Computed values

Calculations on the (110) surface of CaBi [P4/mmm] (7.9 Å film) with GGA-PBEsol yield a surface energy γ of 0.54 J m⁻². Calculations on the (100) face of Cu$_2$NiO$_3$ [Pmmn, No. 59] (3.9-Å-thick slab) with HSE06 hybrid DFT (remark: not the ground state; doubtful: it includes the strain energy of another functional's geometry) yield a surface energy γ of 0.86 J m⁻². Calculations on the (010) face of Zr$_8$CN$_2$ [C2/m, No. 12] (11.5-Å-thick slab) with r2SCAN meta-GGA yield a density of states within about 0.2 eV of the Fermi energy of 0.776 states/eV per atom. Calculations on ordered Cs$_{0.5}$K$_{1.5}$In$_3$ [I4mm, No. 107] with LDA+SOC yield an atomic volume of 33.9 A^3/atom. With PET-OMat-S (machine-learned potential), we obtain for the (110) surface of MnP-type WP [Pnma] (8.4 Å film) a surface energy γ of 2.14 J m⁻². Calculations on a (100) slab of LaZnGa$_3$ (~9 Å thick, outermost Ga replaced by Tl) with MVS yield a work function of 3.93 eV. With r2SCAN+rVV10, we obtain for ZrAgInSn [Pmmm, No. 47] a density of states within about 0.4 eV of the Fermi energy of 0.355 states/eV per atom and an E$_{mix}$ (ref. ZrAgIn$_2$ and ZrAgSn$_2$, both P4/mmm) of -22.19 meV/atom. With OFR2, we obtain for Li on the Zn site (next to 4 Ag, 2 Al and 6 Zn) in Ag$_2$Zn$_5$Al [I4/mmm, No. 139] (1 out of 20) (remark: doubtful: it includes the strain energy of another functional's geometry) a substitution energy E$_{sub}$ of -0.77 eV. Calculations on the neutral Sn self-interstitial in Cd$_2$SnSi$_2$O$_8$ [C2/m, No. 12] (supercell size: 26 atoms) with DFT-LDA yield a computed widest band gap in the vicinity of the Fermi level of 1.778 eV and a computed highest occupied to lowest unoccupied eigenvalue gap of 1.778 eV. With optB88-vdW, we obtain for B on the C site in V$_4$C$_2$PS [P$\bar{6}$m2, No. 187] (1 out of 8) (remark: doubtful: it includes the strain energy of another functional's geometry) a substitution energy E$_{sub}$ of 0.14 eV. With r2SCAN+rVV10, we obtain for Zr on the Zn site in stannite-type Cu$_2$ZnGeTe$_4$ (1 out of 4) (remark: doubtful) a total magnetization of the cell of 0.445 Bohr magnetons and a maximum spin magnetic moment on a single atom of 0.239 Bohr magnetons. With r2SCAN meta-GGA, we obtain for Rb$_2$CdZn$_2$S$_4$ [C2/m, No. 12] an atomic volume of 24.4 A^3/atom. With BEEF-vdW, we obtain for the (001) face of Li$_2$AuSn$_2$ [I4$_1$/amd, No. 141] (4.9-Å-thick slab) (remark: doubtful) a density of states within about 0.2 eV of the Fermi energy of 0.676 states/eV per atom. Calculations on the (100) face of K$_2$MgGeS$_4$ [C2, No. 5] (7.1-Å-thick slab) with SevenNet-l3i5 (machine-learned potential) yield a surface energy γ of 0.08 J m⁻². With optPBE-vdW, we obtain for the (110) surface of RuIr2Co [P4/mmm] (3.8 Å film) (remark: doubtful: it includes the strain energy of another functional's geometry) a surface energy γ of 2.97 J m⁻². With WC, we obtain for the (10$\bar{1}$0) face of Sr$_2$Ni$_3$ [P$\bar{3}$m1, No. 164] (3.5-Å-thick slab) a work function of 2.37 eV. With r2SCAN meta-GGA, we obtain for the (100) face of Ag$_2$HgGeSe$_4$ [I$\bar{4}$2m, No. 121] (14.7-Å-thick slab) a ⟨d$_{NN}$⟩ of 2.455 Å, a slab thickness d between the centres of the outermost atoms of 14.94 Å and a separation of the closest pair of atoms of 2.307 Å. Calculations on the (100) face of CaZn$_2$Al$_2$ [I4/mmm, No. 139] (6.1-Å-thick slab) with HSE06 hybrid DFT yield a density of states within about 0.2 eV of the Fermi energy of 0.497 states/eV per atom. With DFT-LDA, we obtain for a neutral O interstitial in ScAl3N4 [Amm2] (64-atom cell) a computed widest band gap in the vicinity of the Fermi level of 2.550 eV and a computed highest occupied to lowest unoccupied eigenvalue gap of 2.550 eV. Calculations on a neutral Cl-site vacancy (site 1 of 2) in LiAgPb$_2$Cl$_6$ [R3, No. 146] (40-site supercell, all Δμ = 0 relative to the elemental phases) with r2SCAN meta-GGA yield a formation enthalpy of 3.31 eV. With rev-vdW-DF2, we obtain for a sheet of PdP2S6 [C2] (2 layers) a computed direct band gap of 0.973 eV. With r2SCAN+SOC, we obtain for AuAg$_6$In$_2$ [C2/m, No. 12] a density of states within about 0.4 eV of the Fermi energy of 0.263 states/eV per atom. Calculations on Nb$_2$CSb [R$\bar{3}$m, No. 166] with PET-MAD-S 1.6 (machine-learned potential) yield a C$_{44}$ of 75.93 GPa, a Poisson's ratio (Hill) of 0.332, a polycrystalline P-wave velocity of 5.470 km/s, an aggregate shear-wave velocity V$_S$ of 2.742 km/s and a Debye temperature Θ$_D$ from the average sound velocity of 363.7 K. With r2SCAN meta-GGA, we obtain for a (10$\bar{1}$1) slab of Zr$_3$O$_2$ (~12 Å thick, outermost Zr replaced by Ti) a work function of 2.95 eV.